| Crystal | Symmetry | Functional | Result |
|---|---|---|---|
| HfPdSb | Pnma | r2SCAN meta-GGA | abs(C$_{Q}$) for Pd 38.8 MHz; highest zero-field quadrupole resonance frequency of the Pd nuclei 11.5 MHz; EFG tensor eigenvalue V$_{zz}$ for Sb 10.9 ×10²¹ V/m²; Sb quadrupolar asymmetry parameter η$_{Q}$ 0.81; abs(C$_{Q}$) for Sb 143 MHz; highest zero-field quadrupole resonance frequency of the Sb nuclei 39.0 MHz |
| GeHgNa₂O₄ | Pmn2₁ | r2SCAN meta-GGA | abs(C$_{Q}$) for Ge 7.87 MHz; highest zero-field quadrupole resonance frequency of the Ge nuclei 1.29 MHz |
| SrInGa3 | Cmcm | r2SCAN meta-GGA | abs(C$_{Q}$) for In 278 MHz; highest zero-field quadrupole resonance frequency of the In nuclei 46.1 MHz |
| C$_{13}$H$_{14}$Br$_{2}$Ti | C2/c | r2SCAN+rVV10 | abs(C$_{Q}$) for Br 167 MHz; highest zero-field quadrupole resonance frequency of the Br nuclei 89.6 MHz |
| ZnCrSnF$_{6}$ | Cc | r2SCAN+U | abs(C$_{Q}$) for Cr 3.88 MHz; highest zero-field quadrupole resonance frequency of the Cr nuclei 1.99 MHz; EFG tensor eigenvalue V$_{zz}$ for Sn -17.5 ×10²¹ V/m²; Sn quadrupolar asymmetry parameter η$_{Q}$ 0.06 |
| SrAuScTe$_{3}$ | Pnma | r2SCAN+rVV10 | abs(C$_{Q}$) for Sc 8.28 MHz; highest zero-field quadrupole resonance frequency of the Sc nuclei 1.77 MHz |
| ScNbB$_{4}$ | Immm | r2SCAN meta-GGA | abs(C$_{Q}$) for Nb 33.6 MHz; highest zero-field quadrupole resonance frequency of the Nb nuclei 5.53 MHz; EFG tensor eigenvalue V$_{zz}$ for B 0.32 ×10²¹ V/m²; B quadrupolar asymmetry parameter η$_{Q}$ 0.70; abs(C$_{Q}$) for B 0.319 MHz; highest zero-field quadrupole resonance frequency of the B nuclei 0.172 MHz |
| In$_{2}$GaAlTe$_{4}$ | C2 | r2SCAN+rVV10 | abs(C$_{Q}$) for Al 2.87 MHz; highest zero-field quadrupole resonance frequency of the Al nuclei 0.803 MHz |
| Cs2K3NiAs2 | P63/mmc | r2SCAN+rVV10 | abs(C$_{Q}$) for Ni 7.12 MHz; highest zero-field quadrupole resonance frequency of the Ni nuclei 3.79 MHz; EFG tensor eigenvalue V$_{zz}$ for As -7.48 ×10²¹ V/m²; As quadrupolar asymmetry parameter η$_{Q}$ 0.12; abs(C$_{Q}$) for As 56.2 MHz; highest zero-field quadrupole resonance frequency of the As nuclei 28.2 MHz |
| LiZr2(AsO4)3 | R-3c | r2SCAN meta-GGA | abs(C$_{Q}$) for Zr 3.67 MHz; highest zero-field quadrupole resonance frequency of the Zr nuclei 1.10 MHz; EFG tensor eigenvalue V$_{zz}$ for As 2.45 ×10²¹ V/m²; As quadrupolar asymmetry parameter η$_{Q}$ 0.01; abs(C$_{Q}$) for As 18.5 MHz; highest zero-field quadrupole resonance frequency of the As nuclei 9.23 MHz |
| EuGa₄Na | P-6m2 | r2SCAN meta-GGA | abs(C$_{Q}$) for Eu 97.4 MHz; highest zero-field quadrupole resonance frequency of the Eu nuclei 29.2 MHz |
| CaNiGa$_{3}$ | Cmcm | r2SCAN meta-GGA | abs(C$_{Q}$) for Ni 6.56 MHz; highest zero-field quadrupole resonance frequency of the Ni nuclei 3.48 MHz |
| perovskite LuGaO3 | Pnma | r2SCAN meta-GGA | abs(C$_{Q}$) for Ga 7.06 MHz; highest zero-field quadrupole resonance frequency of the Ga nuclei 3.91 MHz |
| BaAu$_{4}$Ga | C2/m | r2SCAN meta-GGA | abs(C$_{Q}$) for Ga 24.3 MHz; highest zero-field quadrupole resonance frequency of the Ga nuclei 12.3 MHz |
| La3CuSnSe7 | P63 | r2SCAN+rVV10 | abs(C$_{Q}$) for Cu 36.5 MHz; highest zero-field quadrupole resonance frequency of the Cu nuclei 18.2 MHz; EFG tensor eigenvalue V$_{zz}$ for Sn -2.32 ×10²¹ V/m²; Sn quadrupolar asymmetry parameter η$_{Q}$ 0.00 |
| HfNbRu$_{2}$ | P4/mmm | r2SCAN meta-GGA | abs(C$_{Q}$) for Nb 3.65 MHz; highest zero-field quadrupole resonance frequency of the Nb nuclei 0.608 MHz; EFG tensor eigenvalue V$_{zz}$ for Ru 1.24 ×10²¹ V/m²; Ru quadrupolar asymmetry parameter η$_{Q}$ 0.00; abs(C$_{Q}$) for Ru 13.8 MHz; highest zero-field quadrupole resonance frequency of the Ru nuclei 4.13 MHz |